DFT results

DFT-LDA predicts that triclinic MgZnCd3Te5 (P1) has a harmonic mean of the directional hole effective masses of 0.188 m_e.

r2SCAN meta-GGA predicts that tetragonal LiMgAgTe2 (I-4m2) has a ΔEf of -0.6 eV/atom.

HSE06 hybrid DFT predicts that trigonal Ba2CaTe3 (P-3m1) has a calculated minimum vertical band gap of 2.884 eV.

HSE06 hybrid DFT predicts that monoclinic AuAlS2 (C2/c) ((001) in-plane biaxial strain of -1.5%) has a calculated band gap of 1.5 eV.